[r2SCAN meta-GGA] Mg3ZnS4 (space group Cm): density = 2.536 g/cm³, mean distance to the nearest neighbour = 2.392 Å, lattice constant a = 14.54 Å, lattice constant b = 3.962 Å, lattice constant c = 6.871 Å, β of the conventional cell = 118.1 °
[DFT (PBE)] Sn2SiGeO8 (space group Imm2, no. 44): density = 5.987 g/cm³, mean distance to the nearest neighbour = 1.876 Å, mean distance from Ge to its 6 nearest neighbours = 1.951 Å, mean distance from Si to its 6 nearest neighbours = 1.859 Å